TiTa₂N₃ in P6₃/mmc, No. 194 by DFT (r2SCAN) => mean atomic volume 10.3 Å³ per atom